DFT results

Formula, Space group, System, Functional, Remark, Energy of formation [eV]
Co2Te2ClBr, Pmm2, "neutral Te-on-Co antisite (next to 2 Br and 4 Te), 24-atom cell, from the pure elements", BEEF-vdW, doubtful: it includes the strain energy of another functional's geometry, 1.94
Ni2CoTi2Si4, "P3m1, no. 156", "V_Ni^{0} (next to 5 Si and 3 Ti), 36-atom supercell, referenced to the pure elements", r2SCAN+rVV10, -, 2.24
Bi3GaAg3S8, "R-3m, no. 166", "V_Bi^{0}, 30-atom supercell, referenced to the pure elements", r2SCAN+D3(BJ)+SOC, doubtful: it includes the strain energy of another functional's geometry, 2.97
Al7Ni5Rh2, "P2/m, no. 10", "V_Al^{0} (site 4 of 4), 28-atom supercell, referenced to the pure elements", DFT-LDA, doubtful: it includes the strain energy of another functional's geometry, 2.85
ordered In0.5Ga0.5As0.375Sb0.625, "P1, no. 1", "V_Ga^{0} (site 3 of 4), 32-atom supercell, referenced to the pure elements", HSE06 hybrid DFT, doubtful: it includes the strain energy of another functional's geometry, 3.10
Pb6CdSnS8, P2/m, "neutral Pb vacancy (site 1 of 4), 32-atom cell, from the pure elements", r2SCAN meta-GGA, -, 1.22
Ga3Au4MgCa2, "P-4m2, no. 115", "Au_Ga^{0} (4-fold site), 30-atom supercell, referenced to the pure elements", DFT-LDA, doubtful: it includes the strain energy of another functional's geometry, 0.13
TiMoAlC, P63mc, "neutral Mo vacancy, 32-atom cell, from the pure elements", vdW-DF3-opt2, -, 3.51